Calculated properties

UFeGa [P-62m]; r2SCAN meta-GGA; D_calc 11.74 g/cm^3; energy above the lowest-energy combination of other phases 134 meV per atom; E_coh per atom 4.45 eV/atom; total DOS at the Fermi energy 1.17 per eV per atom